Computed values

| Compound | System | Method | Remark | Result |
|---|---|---|---|---|
| normal Si–Si bond carrying an added O atom close to the Si(001)/SiO2 interface | within non-crystalline SiO2, 0.2 Å from interface no. 2 | TASK | one site in one model; one charge is only metastable; the same calculation in HSE06 missed its lab check | transition level above valence band of Si (0/-2) 2.73 eV |
| O vacancy near the interface of HfO2/SiO2 on Si(001) (model 2) | 1.6 Å into amorphous SiO2 from interface 3 (second SiO2/HfO2 interface), site bonded to 1 Hf and 2 Si | TASK | one site in one model; one charge is only metastable; the same calculation in HSE06 missed its lab check | transition level above valence band of Si (+1/0) -2.21 eV |
| a Si vacancy near the interface of Si2N2O on Si(001) | 0.9 Å into the Si from interface 2, at a site bonded to 1 N + 1 O + 2 Si | r2SCAN | one site in one model; the carrier is trapped on other atoms nearby; a broken-symmetry spin state; the same calculation in HSE06 missed its lab check | transition level above valence band of Si (0/-1) 0.54 eV |
| vacancy on the Si site with added H near the Si3N4/Si(001) interface | d_int = 3.8 Å (in Si, from interface #1) | r2SCAN | one site in one model; one charge is only metastable; the passivant doesn't stay bonded at the defect; includes a wider rearrangement of the stack; its rebonding leaves an atom further out short of a bond; the same calculation in HSE06 missed its lab check | transition level above valence band of Si (+3/+2) -0.65 eV; transition level above valence band of Si (+2/+1) -0.33 eV |
| interstitial H near the interface of ZrO2/SiO2 on Si(001) | 0.3 Å into the a-SiO2 layer from interface 4 with the lower (001) face of Si, bonds to 1 O when charged +1, to 1 Si when charged -1 | HSE06 | one site in one model; one charge is only metastable; its depth differs with its charge; this method missed its lab check | transition level above valence band of Si (+1/0) 1.33 eV; transition level below conduction band of Si (+1/0) -0.21 eV; transition level above valence band of amorphous ZrO2 (+1/0) 4.63 eV; transition level below conduction band of amorphous ZrO2 (+1/0) 0.43 eV; transition level above valence band of amorphous SiO2 (+1/0) 5.10 eV; transition level below conduction band of amorphous SiO2 (+1/0) 2.37 eV |
| an O vacancy near the interface of Hf0.5Zr0.5O2/SiO2 on Si(001) | 2.2 Å into the amorphous SiO2 from interface 4, the lower (001) face of Si against SiO2, at a site bonded to 2 Si | HSE06 | one site in one model; one charge is only metastable; a nearby site is lower; a lower state of another sort isn't counted; this method missed its lab check | transition level above valence band of Si (+2/+1) -0.69 eV; transition level below conduction band of Si (+2/+1) 1.81 eV; transition level above valence band of amorphous Hf0.5Zr0.5O2 (+2/+1) 2.60 eV; transition level below conduction band of amorphous Hf0.5Zr0.5O2 (+2/+1) 2.71 eV; transition level above valence band of amorphous SiO2 (+2/+1) 3.12 eV; transition level below conduction band of amorphous SiO2 (+2/+1) 4.35 eV |
| silicon vacancy (V_Si) in the vicinity of the Si(001)-Al2O3 interface | 8.6 Å into the Si from interface 2, the lower (001) face of Si against Al2O3, at a site bonded to 4 Si | HSE06 | one site in one model; a nearby site is lower; a lower state of another sort isn't counted; not converged with the cell's size; this method missed its lab check | transition level above valence band of Si (-1/-2) 0.90 eV; transition level below conduction band of Si (-1/-2) 0.22 eV; transition level above valence band of amorphous Al2O3 (-1/-2) 4.30 eV; transition level below conduction band of amorphous Al2O3 (-1/-2) 1.13 eV |
| normal Si–Si bond carrying an added F atom close to the Si(001)/Si4O5N2 interface | within non-crystalline Si4O5N2, 0.1 Å from interface no. 2 | HSE06 | one site in one model; its depth differs with its charge; this method missed its lab check | transition level above valence band of Si (+1/0) 0.42 eV |
| N_Si in the vicinity of the HfO2/Si(001) interface | in the silicon, 1.8 Å away from interface 1 with HfO2, top (001) face | HISS | one site in one model; one charge is only metastable; includes a wider rearrangement of the stack; its rebonding leaves an atom further out short of a bond; the same calculation in HSE06 missed its lab check | transition level above valence band of Si (-1/-2) 3.23 eV |